VPt2S6 (P-3m1, #164), substitutional Sb impurity at the vanadium site (Sb_V), site fraction 1/4 by M06-SX => total magnetization of the cell 3.778 μ_B, maximum local spin moment 1.505 μ_B
mercury selenide (HgSe) (P42/mnm, #136), substitutional Cu impurity at the Hg site (Cu_Hg), site fraction 1/16 by SCAN+rVV10 (remark: doubtful) => total magnetization of the cell 0.499 μ_B, maximum local spin moment 0.131 μ_B
SiN2 (Pa-3), Ag substituting for Si, 1 in 16 by r2SCAN => total magnetization of the cell 1 μ_B, maximum local spin moment 0.333 μ_B
AgCd2AlS4 (I-42m, #121), substitutional Hg impurity at the Al site (Hg_Al), site fraction 1/4 by RS-DDH (remark: doubtful) => total magnetization of the cell 1 μ_B
zirconium germanate (ZrGeO4) (I41/amd, #141), substitutional P impurity at the O site (P_O), site fraction 1/24 by PBEsol => total magnetization of the cell 1 μ_B, maximum local spin moment 0.336 μ_B
CuZn2P2O8 (P-1, #2), neutral Zn-site vacancy (V_Zn), supercell of 26 atoms by AM05 => total magnetization of the cell 0.000 μ_B, maximum local spin moment 0.000 μ_B
magnesium orthosilicate (Mg2SiO4) (P-3m1, #164), substitutional Mn impurity at the Si site (Mn_Si), site fraction 1/6 by SOGGA => total magnetization of the cell 2.999 μ_B, maximum local spin moment 2.526 μ_B
silica (SiO2) (P6322, #182), substitutional Ir impurity at the Si site (Ir_Si), site fraction 1/12 by r2SCAN => total magnetization of the cell 1 μ_B, maximum local spin moment 0.429 μ_B
AgVF6 (C2/m, #12), neutral vanadium-site vacancy (v_V), supercell of 32 atoms by mBEEF => total magnetization of the cell 3 μ_B, maximum local spin moment 0.523 μ_B
RaAlO6I (P312, #149), neutral native O interstitial (O_i), supercell of 27 atoms by TASK (remark: doubtful: the cell's symmetry or starting geometry may have kept it from a lower structure) => total magnetization of the cell 2 μ_B, maximum local spin moment 1.391 μ_B
post-titanite CaGe2O5, substitutional B impurity at the Ge site (B_Ge) (5-fold site), site fraction 1/8 by r2SCAN+rVV10 => total magnetization of the cell 1 μ_B, maximum local spin moment 0.449 μ_B
MgBeSe2 (I-42d, #122), substitutional Sb impurity at the Se site (Sb_Se), site fraction 1/16 by PBEsol => total magnetization of the cell 0.999 μ_B, maximum local spin moment 0.256 μ_B